Simulation summary

Q: What does r2SCAN+U give for CoMgAs2O7 [P2_1/c]?
A: The largest spin moment within a sphere is 2.57 μB and the best other order less best altermagnet is -0.3 meV per magnetic atom.

Task: estimate the DFT (r2SCAN) result for SnIrCa [P4/nmm].
Answer: mean Bader basin volume (Ca) 14.7 Å³, mean Bader basin volume (Ir) 23.5 Å³ and mean Bader basin volume (Sn) 31.1 Å³